Calculated properties

Q: What does PBEsol on r²SCAN+rVV10 geometries give for an unsupported (100) nanosheet comprising 6 cationic layers of orthorhombic Pca21-Hf0.5Zr0.5O2 (polar c axis, alternate Hf and Zr layers, 1 × 2 in-plane cell, bare surfaces, 1 Ca-for-Hf substitution and 1 O vacancy per 51 Å² cell, dopants in the next-to-outermost cation plane at the face that had the lower vacuum level before doping) (remark: the same calculation in r2SCAN+rVV10 missed its lab check; includes a move of the O vacancy to the surface; the doped film is only metastable with the dopants in the middle; includes a rearrangement of a face with the dopants in the middle)?
A: The segregation energy from the film's middle (negative if favorable) is -0.642 eV per Ca.